First-principles data

[r2SCAN meta-GGA] Co3Al4 (11-20) [R3m, no. 160], 5.4 Å thick film (remark: doubtful): surface energy per unit area = 1.52 J/m2
[DFT-LDA] Ba2MgSO6 (110) [Fm-3m, no. 225], 11.0 Å thick film (remark: doubtful: it includes the strain energy of another functional's geometry): surface energy per unit area = 1.22 J/m2
[MACE-MPA-0 (machine-learned potential)] SrAuAs [P-6m2], (11-20) surface, 4.4 Å film: surface energy per unit area = 0.70 J/m2
[PET-OMat-S (machine-learned potential)] Hf8Sn (101) [I4/mmm, no. 139], 7.8 Å thick film: surface energy per unit area = 1.75 J/m2
[SevenNet-0 (machine-learned potential)] Ti2AlO5 (001) [Cmcm, no. 63], 14.5 Å thick film: surface energy per unit area = 0.86 J/m2
[r²SCAN+D3(BJ)-ATM] YZr4N4 (001) [I4/m, no. 87], 6.8 Å thick film: surface energy per unit area = 1.71 J/m2
[r²SCAN+rVV10] WMo2Cr [P4mm], (110) surface, 6.5 Å film: surface energy per unit area = 3.55 J/m2
[PET-OMat-S (machine-learned potential)] BaAgSi [Immm], (100) surface, 4.5 Å film: surface energy per unit area = 0.59 J/m2
[BLYP] LaIrAl3 (100) [I4mm, no. 107], 8.6 Å thick film (remark: doubtful: it includes the strain energy of another functional's geometry): surface energy per unit area = 0.89 J/m2
[vdW-DF-cx] Hf3Pt2PdZnIn2 (010) [Amm2, no. 38], 19.3 Å thick film (remark: doubtful: it includes the strain energy of another functional's geometry): surface energy per unit area = 2.04 J/m2
[MS1] BaPtZn [P-6m2], (11-20) surface, 17.5 Å film (remark: doubtful: it includes the strain energy of another functional's geometry): surface energy per unit area = 0.70 J/m2
[SevenNet-l3i5 (machine-learned potential)] Ca2GeS4 (001) [Fddd, no. 70], 7.5 Å thick film: surface energy per unit area = 0.35 J/m2
[DFT-LDA] WTiO4 (110) [Pmc2_1, no. 26], 3.6 Å thick film (remark: doubtful: it includes the strain energy of another functional's geometry): surface energy per unit area = 0.73 J/m2
[EAM (force field)] Ta3Mo5 (100) [I4mm, no. 107], 4.5 Å thick film: surface energy per unit area = 2.13 J/m2
[SevenNet-0 (machine-learned potential)] LaLu2AlO6 (010) [Pmn2_1, no. 31], 11.1 Å thick film: surface energy per unit area = 0.64 J/m2
[HSE06 hybrid DFT] CaRhGa3 (100) [I4mm, no. 107], 6.3 Å thick film (remark: doubtful: it includes the strain energy of another functional's geometry): surface energy per unit area = 1.01 J/m2
[HSE06 hybrid DFT] Ti5C4O (010) [Immm, no. 71], 8.5 Å thick film (remark: doubtful: it includes the strain energy of another functional's geometry): surface energy per unit area = 1.62 J/m2
[HSE06 hybrid DFT] CsPbBiCl6 [P312], (11-20) surface, 14.6 Å film: surface energy per unit area = 0.14 J/m2
[r²SCAN+SOC] PdAu2Sn4 (010) [C2/m, no. 12], 6.3 Å thick film (remark: doubtful: it includes the strain energy of another functional's geometry): surface energy per unit area = 0.83 J/m2
[HSE06 hybrid DFT] CaO (calcia) [P6_3/mmc, no. 194], (11-20) facet, 9.9 Å thick film: surface energy per unit area = 0.82 J/m2; vs experiment: CaO (Fm-3m): mean surface energy 1.31 J/m² (heat of solution)
[PET-OMAD-S (machine-learned potential)] RuPt2 (001) [I4/mmm, no. 139], 5.8 Å thick film: surface energy per unit area = 1.75 J/m2
[OFR2] Pd8Cu [I4/mmm], (110) surface, 17.3 Å film (remark: doubtful: it includes the strain energy of another functional's geometry): surface energy per unit area = 1.80 J/m2
[r2SCAN meta-GGA] Mn3Sn (0001) [P6_3/mmc, no. 194], 6.4 Å thick film (remark: doubtful: it includes the strain energy of another functional's geometry): surface energy per unit area = 1.16 J/m2
[r2SCAN meta-GGA] RhPd2In6 [P-3m1], (10-10) surface, 7.8 Å film: surface energy per unit area = 1.01 J/m2
[TM] TaFeGe (010) [Pnma, no. 62], 7.6 Å thick film (remark: doubtful: it includes the strain energy of another functional's geometry): surface energy per unit area = 2.71 J/m2
[DFT-LDA] ordered In0.25Al0.75P0.75As0.25 (010) [Cm, no. 8], 6.0 Å thick film (remark: doubtful: it includes the strain energy of another functional's geometry): surface energy per unit area = 1.02 J/m2
[TM] MgHf2C (11-20) [R-3m, no. 166], 4.9 Å thick film (remark: doubtful: it includes the strain energy of another functional's geometry): surface energy per unit area = 2.41 J/m2
[HSE06 hybrid DFT] Mg3Ru (100) [I4/mmm, no. 139], 4.1 Å thick film (remark: doubtful: it includes the strain energy of another functional's geometry): surface energy per unit area = 0.83 J/m2
[HSE12] CaNi2Cu4 (101) [I4/mmm, no. 139], 11.3 Å thick film (remark: doubtful: it includes the strain energy of another functional's geometry): surface energy per unit area = 1.42 J/m2
[DFT (PBEsol)] Ba2MgBi2 (100) [Cmc2_1, no. 36], 5.0 Å thick film: surface energy per unit area = 0.57 J/m2
[HSE06 hybrid DFT] ScNb2O6 (001) [P2_1/c, no. 14], 8.5 Å thick film (remark: doubtful: it includes the strain energy of another functional's geometry): surface energy per unit area = 0.74 J/m2
[SevenNet-l3i5 (machine-learned potential)] ordered Mg0.2Cd0.8O (100) [I-4, no. 82], 3.9 Å thick film: surface energy per unit area = 1.14 J/m2